Simulation summary

NASICON-type rubidium zirconium phosphate, Zr_i defect
functional: r2SCAN with HSE06 band edges
remark: further charges may be stable
ZPL (e⁻ capture at q = +4): 3.45 eV
Franck–Condon shift for electron capture at charge +4: 1.13 eV
average phonon energy ⟨ħω⟩ for electron trapping at a defect of charge +4: 72 meV
HR factor S, lower limit (e⁻ capture, charge state +4): 15.6
classical NMP barrier (e⁻ capture, initial charge state +4): 1.19 eV
PL band maximum ħω_max for radiative capture of a CBM electron in charge state +4: 2.32 eV

TiBa4N4 [P-1], N_i defect
functional: r2SCAN with HSE06 band edges
zero-phonon line for hole capture in charge state -1: 0.96 eV
lattice reorganization energy λ (h⁺ capture, initial q = -1): 0.42 eV
mean phonon energy of the q → q + 1 hole-capture transition with q = -1: 65 meV
Huang–Rhys factor S (lower bound, hole capture, q = -1): 6.4
classical hole capture barrier (q = -1): 0.18 eV
luminescence band maximum for radiative capture of a hole by the defect with charge -1: 0.54 eV